wurtzite GaN [P63mc], O on N's site next to a vacancy of Ga, charge -1, spin 1/2, about C1 symmetry, nucleus: Ga with 4 N at 1.92 to 1.95 Å, 1.92 Å from the atom with the most spin; DD-PBE0 on HSE06 geometries; e²qQ/h for ⁶⁹Ga: 11.0 MHz; spin density integrated over the atom's Voronoi cell: -0.004 electrons